Simulation summary

AlBi₃S₆ [#11] (temperature: 600, bands: hse06, carriers: holes, doping: 19) was studied in perturbation theory (r2SCAN), where its electronic permittivity, as AMSET was given it equals 10.0.